Calculated properties

Task: estimate the transition-state theory on r2SCAN+rVV10 result for the reaction P=O + H2 → P(H)-OH of one molecule with one P=O bond in borophosphosilicate glass with three B and two P to 14 Si (modelled as Si28B6P4O75) (at one 1.45 Å bond picked as typical, with the attacked P bonded to O at 1.45, O at 1.57, O at 1.57 and O at 1.58 Å, and the double bond's O to 1 P) (remark: not checked against measurements; the glass is a bond-switching model; no tunnelling or back reaction).
Answer: log10 prefactor (s⁻¹, incl. ZPE term, 900 °C) 10.8

Task: estimate the transition-state theory on r2SCAN+rVV10 result for the reaction Nb-O + HF → Nb-F + H-O of one molecule with one Nb-O bond in amorphous Nb2O5 (at one 1.9 Å bond picked as typical, with the attacked Nb bonded to 6 O, and the leaving O to 3 Nb at angles of 106° and 131° to the bond) (remark: not checked against measurements; a learned potential made the glass; other bonds change too; includes the molecule's move from another atom, where it may react more easily; the attacked bond doesn't fully break; no tunnelling or back reaction).
Answer: log10 prefactor (s⁻¹, incl. ZPE term, 25 °C) 13.3, log10 prefactor (s⁻¹, incl. ZPE term, 400 °C) 12.8 and log10 prefactor (s⁻¹, incl. ZPE term, 900 °C) 12.6